Sc₃V₇C₈ in I4/m, no. 87 by PBEsol -> bulk modulus 217 GPa
Ac₂NPo in P4/nmm, no. 129 by r2SCAN -> magnetic moment 0.00 μB per atom
Lu₃GeSi₄ in Imma, no. 74 by r2SCAN -> density 7.87 g/cm³, cohesive energy 5.08 eV/atom, states at Fermi level 0.271 per eV per atom
In₂WN₄ in R-3, no. 148, (21-31) surface by r2SCAN -> surface energy 1.27 J/m²
KLiDy₂Mo₄O₁₆ in C2/c, no. 15 by HSE06 (remark: 4f levels left out) -> computed band gap 4.61 eV
Li₅CuCo₃Si₃O₁₂ in Pc, no. 7, (010) surface by the study of adsorption in HSE06+D4 (starting from r2SCAN's structures) -> adsorption energy of CO by HSE06+D4 -1.24 eV, adsorption energy of H2O by HSE06+D4 -0.83 eV, adsorption energy of CO less that of H2O by HSE06+D4 -0.42 eV
CaLaSiPS₆ in R3, no. 146 by r2SCAN -> formation energy -1.35 eV per atom
orthorhombic antiperovskite Ba₃SiO by r2SCAN -> bulk modulus 41 GPa
NaPtSc₆I₁₂ in R-3, no. 148, (11-20) surface by r2SCAN+rVV10 -> adsorption energy of CO by the try's functional -0.76 eV, length of the adsorbed CO's bond 1.127 Å
Rb₂Mg₂(SO₄)₃ in P2₁3, no. 198 by HSE06 -> computed least direct gap 7.82 eV
OsRe2I9 in P21/m by r2SCAN+rVV10 -> volume 36.2 Å³ per atom
Mn3Pd5CuPb in Pmm2 by r2SCAN -> volume 15.6 Å³ per atom
BiCu₃S₃ in P2₁2₁2₁, no. 19 by r2SCAN -> magnetic moment 0.00 μB per atom
TiVO₄ in C2/m, no. 12 by r2SCAN+U -> overpotential of oxygen evolution 0.73 V, free energy of the step from OH to O 1.27 eV, free energy of adsorbed OH 0.61 eV, distance from 1.6 eV of the free energy of the step from OH to O 0.33 eV
KHg₂InS₄ in I222, no. 23 by r2SCAN -> bulk modulus 22 GPa
LaRu2AsN in Cmcm, (112) surface by r2SCAN -> surface energy 1.11 J/m²